LuSbI6 (#5) / HSE06+D3 / volume 44 Å³ per atom
Hf5Zr2N7 (hafnium zirconium nitride) (#139) / DFT-r2SCAN / lattice constant a 3.213 Å / lattice constant c 31.79 Å
Al2Se2Te (Immm) / DFT-HSE06 / shear modulus (Hill average) 36.39 GPa / Young's modulus (Hill average) 89.33 GPa / Poisson's ratio (Hill average) 0.228 / longitudinal speed of sound in a polycrystal 4.665 km/s / transverse speed of sound in a polycrystal 2.771 km/s / elastic Debye temperature 317.6 K
CaYS2 (P63/mmc) / DFT (LDA) / density of states within about 0.2 eV of the Fermi level 0.338 states/eV per atom
SrZnC2N4 (#11), Al_C defect (site 1 of 2), sublattice concentration 1/8 / vdW-DF / computed widest gap near the Fermi level 2.647 eV / computed gap between filled and empty levels 0.000 eV
(100)-oriented HfGe2BiO8 surface (#119), 6.8 Å slab / DFT-HSE06 (remark: doubtful: it includes the strain energy of another functional's geometry) / surface energy 0.7 J/m²
Hf4GeC2P (#187) / PET-OMat-S (machine-learned potential) / shear modulus (Hill average) 107.6 GPa / Young's modulus (Hill average) 264.7 GPa / elastic constant C11 277.6 GPa / elastic constant C12 93.45 GPa / elastic constant C13 105.9 GPa / elastic constant C33 310.3 GPa
Nb-W-Mo compound NbW4Mo (#35), (100) slab, 9.5 Å slab / DFT-HSE06 / work function 4.0 eV
scheelite-type BaWO4 (I41/a), neutral F interstitial, 24-atom cell / HISS (remark: doubtful) / computed widest gap near the Fermi level 3.670 eV
Y2RuNi3P4 (yttrium ruthenium nickel phosphide) (#115), neutral P_i defect, 30-atom host supercell, chemical potentials taken from the elemental phases / DFT-PBEsol / defect formation energy 3.2 eV
wurtzite InAs (#186), Ru_In defect, 12.5% Ru substitution / DFT-HSE06 / computed gap between filled and empty levels 0.000 eV
Mg-Zr-Ir compound Mg3ZrIr4 (#123), neutral V_Mg defect (site 1 of 3), 32-atom host supercell, chemical potentials taken from the elemental phases / GAM (remark: doubtful: it includes the strain energy of another functional's geometry) / defect formation energy 3.6 eV
Sr4RhAg2 (C2/m) / HSE12 / computed band gap 0.0 eV
LiBa2PtO6 (lithium barium platinum oxide) (#225), Co_Pt defect, sublattice concentration 1/4 / DFT-r2SCAN / substitution energy -1.2 eV
CdS (cadmium sulfide) (#8) / DFT-PBEsol / hole mass (harmonic mean over directions) 0.287 m_e [experimental value: CdS (wurtzite, P63mc): hole mass = 0.8 m_e]
Sc2Pt9Ni (P4/mmm), Ag substituting for Pt (site 1 of 4), 1 in 18 / PBEsol+DMFT / largest lasting moment of a d shell in the paramagnet 0.480 μB / largest instantaneous moment of a d shell 1.067 μB
Hf-Ni-Zn-Al compound Hf2Ni4ZnAl (#164), (11-20) slab, 10.1 Å slab / DFT-HSE06 / work function 4.3 eV
Li3Ta3O8N (#1), dopants on mutually distant sites / DFT-HSE06 (remark: doubtful: the reference from which the result counts may be unsound) / interaction energy of the pair (negative for attraction) -0.266 eV
NiBiO4 (nickel bismuth oxide) (#109), (110) slab, 7.1 Å slab / WC / work function 6.6 eV
Au-Cu-Sn compound Au2CuSn4 (#12), (001) slab, 5.9 Å slab / DFT-HSE06 / density of states within about 0.2 eV of the Fermi level 0.343 states/eV per atom
YCuAs2 (I4/mmm), (100) surface, 3.9 Å film / SevenNet-l3i5 (machine-learned potential) / surface energy 0.9 J/m²
Sr-Ga compound Sr3Ga4 (#71), (100) slab, 10.7 Å slab / SOGGA / density of states within about 0.2 eV of the Fermi level 0.767 states/eV per atom
SrAg6F8 (strontium silver fluoride) (#148) / DFT-HSE06 / computed widest gap near the Fermi level 2.302 eV / computed gap between filled and empty levels 2.302 eV
Mg-Rh-Ni-In compound Mg3Rh2NiIn3 (#189), neutral Mg_Rh defect, 27-atom host supercell, chemical potentials taken from the elemental phases / DFT-PBEsol / defect formation energy 1.0 eV
SrPt3P (C2/m), neutral Ar interstitial, 30-atom cell, from the pure elements / SCAN+rVV10 (remark: doubtful: it includes the strain energy of another functional's geometry) / defect formation energy 4.3 eV
Y2HfN3 (yttrium hafnium nitride) (#139), (001) slab, 14.1 Å slab / DFT-PBEsol / density of states within about 0.2 eV of the Fermi level 0.273 states/eV per atom
VPtSe3Te (#6), isolated sheet, 1-layer-thick film / HSE06+D3(BJ) (remark: doubtful) / ionization potential 5.4 eV
Co4Ni3 (P63/m) / PET-OMat-S (machine-learned potential) / bulk modulus 174 GPa
MnAl2Ge (manganese aluminum germanide) (#63), (001) slab, 3.9 Å slab / DFT-PBEsol / net moment 0.1 μB per atom
SrGe2O5 (#2), Al_Ge defect (site 1 of 3), sublattice concentration 1/8 / DFT-PBEsol / substitution energy -1.6 eV
MoRhP (molybdenum rhodium phosphide) (#62), (010) slab, 5.8 Å slab / DFT-r2SCAN / surface energy 2.4 J/m²
GeSbTe3, As_Ge defect in a sheet, 14.3% As substitution / DFT-r2SCAN / density of states within about 0.4 eV of the Fermi level 0.492 states/eV per atom